r2SCAN meta-GGA run on Ag₂NaAsO₄ (#121), (100) face, slab thickness = 7.4 Å finished: ionization energy = 5.91 eV
HSE06 hybrid DFT run on ZnCd₂Se₃ (#157), (10-10) face, slab thickness = 12.6 Å finished: ionization energy = 6.39 eV
DFT (PBEsol) run on HgP2 (P63/mmc), (11-20) surface, 4.9 Å film finished: ionization energy = 4.83 eV
r2SCAN meta-GGA run on Al₅NP₃As (#44), (010) face, slab thickness = 7.5 Å finished: ionization energy = 5.39 eV
TASK run on Ca2CrN3 (P-1), (100) surface, 4.7 Å film finished: ionization energy = 2.08 eV
HSE06 hybrid DFT run on Ba2PI (R-3m), (11-20) surface, 4.7 Å film finished: ionization energy = 3.47 eV
HSE06 hybrid DFT run on TiIn₂O₃ (#62), (100) face, slab thickness = 17.9 Å finished: ionization energy = 4.76 eV
r2SCAN meta-GGA run on calcium metagermanate perovskite (#62), (100) face, slab thickness = 10.6 Å finished: ionization energy = 6.59 eV
r2SCAN+D3(BJ) run on RhInF₆ (#12), isolated sheet, N = 3 layers finished: ionization energy = 7.69 eV
r2SCAN+D4 run on Hg₂Cd₂MgTe₅ (#160), (11-20) face, slab thickness = 6.9 Å finished: ionization energy = 5.39 eV
r2SCAN meta-GGA run on TiZr₂O₆ (#136), (001) face, slab thickness = 14.1 Å finished: ionization energy = 4.80 eV
HISS run on AgCuSnTe3 (P21/m), (010) surface, 6.4 Å film (remark: doubtful: this k-mesh is coarse for a metal) finished: ionization energy = 5.35 eV
HSE06 hybrid DFT run on AgNaF₂ (#12), (100) face, slab thickness = 8.2 Å finished: ionization energy = 6.79 eV
HSE12 run on Al₂InSc₂N₅ (#44), (010) face, slab thickness = 8.8 Å finished: ionization energy = 4.86 eV
HSEsol run on ordered HfS₀.₂Se₁.₈ (#8), isolated sheet, N = 2 layers finished: ionization energy = 6.18 eV
HISS run on CaS₂O₆ (#146), isolated sheet, N = 2 layers finished: ionization energy = 9.89 eV